First-principles data

| formula | symmetry | functional | remark | electron effective mass m* [mₑ] |
|---|---|---|---|---|
| ordered SrZr0.5Ti0.5N2 | P4mm | TASK | doubtful | 0.37 |
| Ag2GaAlO4 | Pmma | PBEsol | - | 0.40 |